Computed values

Within LAK, MoRu3Cu2 (P4/mmm) is found to have a computed VBM–CBM gap of 0.00 eV.